| Compound | Space group | System | Method | Remark | Result |
|---|---|---|---|---|---|
| ordered In₀.₂₅Ga₀.₇₅As₀.₂₅Sb₀.₇₅ | R3m, No. 160 | - | LDA | doubtful: it includes the strain energy of another functional's geometry | formation energy -0.12 eV/atom |
| BaMg₂Ga₆ (100) | Immm, No. 71 | d_slab = 8.6 Å | PBEsol | - | work function 3.75 eV |